Simulation summary

CoMo3Rh4 (space group Cmm2) was studied in DFT-LDA, where its near-Fermi-level density of states (DOS, window half-width ≈ 0.2 eV) equals 1.110 states/eV per atom.
Within DFT (PBEsol), Cr3Ir7 (space group C2/m) is found to have a near-Fermi-level density of states (DOS, window half-width ≈ 0.2 eV) of 0.913 states/eV per atom, a spin polarisation in the vicinity of the Fermi level of 18.87 % and a maximum atom-resolved spin moment of 1.566 μB.